Calculated properties

Formula, Space group, System, Functional, Remark, Result, measured
AlMn, Pm3̄m, +1.5% shear strain between [110] and [001], DFT (PBE), -, DOS within ~0.2 eV of E_F 0.995 states/eV per atom; mean magnitude of the group velocity on the Fermi surface 2.682 10⁵ m/s; near-E_F spin polarization -83.12 %; highest spin magnetic moment among all atomic sites 1.844 μB; energy difference ΔE with respect to the unstrained lattice 0.782 meV atom⁻¹; τ_shear 1.338 GPa, "unstrained AlMn (τ, P4/mmm): ordered moment = 1.94 μB (for Mn)"
AlYO₃, R3̄c, -, MACE-MPA-0+D3(BJ) (machine-learned potential), -, ΔE_f -3.55 eV per atom, "AlYO3 (perovskite, Pnma): formation enthalpy = -1813.4 kJ/mol, or -3.7589 eV/atom (298 K)"
Zr₂SrBaO₆, R3m, +0.75% biaxial strain in the (0001) plane, rigid-ion Morse (force field), doubtful, energy difference ΔE with respect to the unstrained lattice 1.509 meV atom⁻¹; ⟨σ_∥⟩ (tension positive) 2.185 GPa, -
GeSb2S4, -, "sheet, -0.5% biaxial strain in its plane", optB88-vdW, doubtful, ionization potential 5.17 eV, -
Ge₃Si, C2/m, +1% uniaxial strain along [001], GFN1-xTB (tight binding), -, energy difference ΔE with respect to the unstrained lattice 0.737 meV atom⁻¹; uniaxial stress σ (positive in tension) 0.986 GPa, -
SnSi₂Ge₃, Imm2, +2.4% biaxial strain in the (001) plane, DFT (PBE), -, lowest ω_opt(Γ) (< 0 if imaginary) 67.70 cm^-1, -
SnSi₂O₆, C2, -, r2SCAN meta-GGA, -, calculated minimum direct band gap 4.163 eV, -
MoWO₆, C2/m, -, r2SCAN meta-GGA, -, closest interatomic contact involving tungsten 1.906 Å, -
hexagonal WO3, P6/mmm, at 10 GPa, DFT (PBE), -, ΔV/V_0 -5.115 %, -
Bi₂MnS₂Te₂, -, nanosheet, HSE06 hybrid DFT, doubtful, EA 3.68 eV, -
GeSi₇, Pmm2, +1.5% shear strain between [100] and [010], DFT (PBEsol), -, average distance from each atom to its closest neighbor 2.356 Å; shortest Si–neighbor distance in the first coordination shell 2.348 Å; maximum first-shell Si–neighbour separation r_max 2.395 Å, -
andalusite (Al₂SiO₅), -, +4.5% uniaxial strain along [001], PW91, doubtful, harmonic average of the effective mass of holes over crystal directions 3.101 m0, -
Pd₃Ni₃Sb₂, I4̄m2, -, DFT (PBEsol), -, "calculated density 10.74 g/cm³; average distance from each atom to its closest neighbor 2.654 Å; lattice parameter a 3.860 Å; c lattice constant 15.34 Å; ⟨d_NN⟩ (Ni site, 12-fold coordination) 2.714 Å", -
CdI₂, -, nanosheet, HSE06@PBE, -, calculated band-gap energy 3.36 eV, -
Na₆PBi, P6̄m2, -, HSEsol, -, calculated band-gap energy 0.33 eV, -
InVLu, Fmm2, -1.5% biaxial strain in the (010) plane, DFT (PBEsol), -, magnetic moment 0.00 Bohr magnetons per atom, -